We ran LAK ΔSCF on r2SCAN geometries on an O atom (neighbours In at 2.10 Å (which has 5 O), In at 2.16 Å (4 O), In at 2.26 Å (6 O), In at 2.45 Å (6 O); 2.27 Å from the defect) at an O vacancy (charge +2; the missing O was bonded to 3 In; nearest metals In at 2.1 Å, In at 2.2 Å, In at 2.3 Å, In at 3.2 Å and In at 3.3 Å) in amorphous mixed oxide of indium, gallium and zinc in the atomic proportions 3:1:1 (remark: not checked against measurements; a learned potential made the glass; without the cell's charged background, about 0.2 eV higher per unit of positive charge) and found that its ΔBE(O 1s) relative to the O mean in the defect-free film is 0.21 eV.

We ran HSE06 ΔSCF on r2SCAN+rVV10 geometries on an O atom (bonded to Si and Cl of the surface) of reacted atomic O (turned into ClO (with Cl from the slab, on Si)) on α-cristobalite SiO2(101) surface with 4.9 Cl atoms per nm² (adsorption density 0.61 nm⁻²) (remark: not checked against measurements; other products may be lower; less sure, as electrons probably drifted into a level that the hole pulls down) and found that its O 1s core-level shift with respect to O bound to 2 H atoms in gaseous H2O is -0.55 eV.

We ran PBEsol ΔSCF on HSE06 geometries on an O atom (bonded to 1 H at 0.98 Å, 1 Zn at 1.99 Å and 1 In at 2.15 Å; bonded to the added H; 1.5 Å into the amorphous In3GaZn2O8 from the interface) at an O vacancy with added 2 H (charge +4; 2.0 Å into the amorphous In3GaZn2O8 from the interface) in a stack of a-Al2O3/a-In3GaZn2O8 stack (remark: atoms' shifts narrowly missed their lab check; one small model of the interface; includes a wider rearrangement of the stack; the passivant doesn't stay bonded at the defect; a final state kept from drawing electrons into an empty level) and found that its O 1s BE shift vs. the same atom without the defect is 2.35 eV, its O 1s core-level shift in the initial-state approximation, with respect to the same atom in the absence of the defect is 1.58 eV and its final-state component of the O 1s CLS vs. the same atom in the defect-free cell is 0.77 eV.

When an O atom (neighbours Zn at 2.02 Å (which has 5 O), Zn at 2.13 Å (5 O), In at 2.17 Å (5 O), In at 2.19 Å (5 O); 2.45 Å from the defect) at an O vacancy (charge 0; the missing O was bonded to 2 In and 3 Zn; nearest metals Zn at 2.0 Å, In at 2.0 Å, Zn at 2.1 Å, In at 2.2 Å and Zn at 2.5 Å) in amorphous InZnO_x (In/Zn = 1/2) is calculated with LAK ΔSCF on r2SCAN geometries (remark: not checked against measurements; a learned potential made the glass; it may ionize in a larger cell), the ΔBE(O 1s) relative to the O mean in the defect-free film is -0.20 eV.

We ran LAK ΔSCF on r2SCAN geometries on an O atom (of a hydroxyl; neighbours In at 2.19 Å (which has 6 O), In at 2.27 Å (5 O); H at 0.981 Å; 0.98 Å from the defect) at interstitial H (charge -1; as a hydroxyl; nearest metals Ga at 2.4 Å, In at 2.5 Å, In at 2.7 Å, In at 2.9 Å and In at 3.1 Å) in a-InGaZnO4 (remark: a learned potential made the glass; metals trap two of the electrons, and in HSE06 such forms are almost never as stable as charge +1; includes a lasting rearrangement of the glass; without the cell's charged background, about 0.2 eV higher per unit of positive charge) and found that its ΔBE(O 1s) relative to the O mean in the defect-free film is 1.17 eV.

We ran PBEsol ΔSCF on HSE06 geometries on an O atom (bonded to 1 Si at 1.61 Å and 1 Hf at 2.10 Å with an angle of 128°; 4.9 Å from the defect's centre; 0.7 Å into the amorphous SiO2 from the interface) at an O vacancy (charge 0; 0.4 Å into the orthorhombic Hf0.5Zr0.5O2 from the interface) in a stack of orthorhombic Hf0.5Zr0.5O2(100) on amorphous SiO2 (remark: atoms' shifts narrowly missed their lab check; one small model of the interface; the alloy is an ordered stand-in; includes this model's interface dipole) and found that its core-level O 1s binding-energy shift (relative to the mean line inside the orthorhombic Hf0.5Zr0.5O2 without the defect) is -0.24 eV, its initial-state part of the O 1s shift (relative to the mean line inside the orthorhombic Hf0.5Zr0.5O2 without the defect) is -0.90 eV and its total minus initial-state O 1s binding-energy shift, both referenced to the average inside orthorhombic Hf0.5Zr0.5O2 without the defect is 0.66 eV.

We ran PBEsol ΔSCF on HSE06 geometries on an O atom (bonded to 2 Si at 1.62 to 1.63 Å with an angle of 154°; 0.8 Å into the Si from the interface) in a stack of model structure 2 for the SiO2-on-Si(110) system (remark: atoms' shifts narrowly missed their lab check; one small model of the interface; includes this model's interface dipole) and found that its O 1s chemical shift from the average binding energy in the bulk-like region of the amorphous SiO2 is -1.13 eV, its O 1s binding-energy shift in the initial-state approximation, referenced to the mean line inside the amorphous SiO2 layer is 0.07 eV and its screening contribution to the O 1s binding energy shift relative to the average in the amorphous SiO2 interior is -1.20 eV.

We ran LAK ΔSCF on r2SCAN geometries on an O atom (neighbours In at 2.06 Å (which has 4 O), In at 2.21 Å (4 O), In at 2.24 Å (5 O); 2.84 Å from the defect) at an O vacancy (charge 0; the missing O was bonded to 3 In; nearest metals In at 1.7 Å, In at 2.0 Å, In at 2.6 Å, In at 3.8 Å and In at 3.8 Å) in a-In2O3 (remark: not checked against measurements; a learned potential made the glass; it may ionize in a larger cell) and found that its ΔBE(O 1s) relative to the O mean in the defect-free film is -0.19 eV.

We ran HSE06 ΔSCF on r2SCAN+rVV10 geometries on an O atom (bonded to C, and to Ge of the surface; accepting an H bond from O) of intact adsorbed acetylacetone (enol) on clean Ge(100)-p(2×2) with buckled dimers (adsorption density 0.78 nm⁻²) (remark: not checked against measurements) and found that its O 1s binding energy minus that of O bonded to C in gaseous acetylacetone is -1.29 eV.

When an O atom (bonded to 3 Hf at 2.04 to 2.10 Å; 5.9 Å into the amorphous HfO2 from the interface) in a stack of a-La2O3/a-HfO2 stack is calculated with PBEsol ΔSCF on HSE06 geometries (remark: atoms' shifts narrowly missed their lab check; one small model of the interface; includes this model's interface dipole), the O 1s chemical shift from the average binding energy in the bulk-like region of the amorphous La2O3 is 1.25 eV, the O 1s binding-energy shift in the initial-state approximation, referenced to the mean line inside the amorphous La2O3 layer is 0.83 eV and the screening contribution to the O 1s binding energy shift relative to the average in the amorphous La2O3 interior is 0.42 eV.

We ran LAK ΔSCF on r2SCAN geometries on an O atom (neighbours In at 2.07 Å (which has 6 O), In at 2.08 Å (5 O), In at 2.19 Å (3 O); 3.32 Å from the defect) at an O vacancy holding one H (charge -1; as H on metal; the missing O was bonded to 3 In; nearest metals In at 1.4 Å, In at 2.1 Å, In at 2.3 Å, Zn at 2.9 Å and Zn at 3.3 Å) in amorphous In-Ga-Zn oxide (In:Ga:Zn = 4:2:3) (remark: not checked against measurements; a learned potential made the glass; it may ionize in a larger cell; metals trap two of the electrons, and in HSE06 such forms are almost never as stable as charge +1; without the cell's charged background, about 0.2 eV higher per unit of positive charge) and found that its ΔBE(O 1s) relative to the O mean in the defect-free film is -0.89 eV.

When an O atom (bonded to 1 Si at 1.66 Å and 1 Al at 1.71 Å with an angle of 145°; 1.2 Å into the amorphous Al2SiO5 from the interface at the N face (000-1) of GaN) in a stack of Al2SiO5/GaN(0001) is calculated with PBEsol ΔSCF on HSE06 geometries (remark: atoms' shifts narrowly missed their lab check; one small model of the interface), the O 1s chemical shift from the average binding energy in the bulk-like region of the amorphous Al2SiO5 is -0.80 eV, the O 1s binding-energy shift in the initial-state approximation, referenced to the mean line inside the amorphous Al2SiO5 layer is -0.36 eV and the screening contribution to the O 1s binding energy shift relative to the average in the amorphous Al2SiO5 interior is -0.44 eV.